[PBEsol ΔSCF on r²SCAN geometries] germanium, Al(Ge), at the measured lattice, charge -1, atom: Ge with 1 Al at 2.44 Å and 3 Ge at 2.44 Å, 2.4 Å from the defect (remark: such values missed their lab check; one k-point can split like atoms by about 0.3 eV): core-level Ge 2p binding-energy shift (relative to the perfect crystal) = -0.54 eV